{"compound": "AgCuSn", "system": "(001) surface slab, thickness of about 13 Å, with substitution of the outermost Sn by Pd", "method": "PBEsol", "remark": "doubtful", "DOS near EF (about ±0.2 eV) [states/eV per atom]": 0.277}
{"compound": "IrNiCuAl₃", "space_group": "No. 99", "method": "PBE", "DOS near EF (about ±0.2 eV) [states/eV per atom]": 0.243}
{"compound": "HfNiSi₂(100) surface", "space_group": "No. 31", "system": "7.7 Å thick", "method": "PBEsol", "DOS near EF (about ±0.2 eV) [states/eV per atom]": 0.378}
{"compound": "B2 ScAg(110) surface", "system": "12.0 Å thick", "method": "PBEsol", "DOS near EF (about ±0.2 eV) [states/eV per atom]": 0.982}
{"compound": "ordered Hf₀.₅Zr₀.₅In", "space_group": "No. 11", "method": "PBEsol", "DOS near EF (about ±0.2 eV) [states/eV per atom]": 0.656}
{"compound": "GaAl4", "system": "(001) film, about 12 Å thick ({311} on the underlying cubic axes), with Tl for the outermost Al", "method": "PBE", "DOS near EF (about ±0.2 eV) [states/eV per atom]": 0.390}
{"compound": "ordered Mg₀.₇₅Cd₀.₂₅", "space_group": "No. 221", "method": "PBE", "DOS near EF (about ±0.2 eV) [states/eV per atom]": 0.399, "average vF [10⁵ m/s]": 10.57}
{"compound": "fcc Cu(110) surface", "system": "13.9 Å thick", "method": "LDA", "DOS near EF (about ±0.2 eV) [states/eV per atom]": 0.291}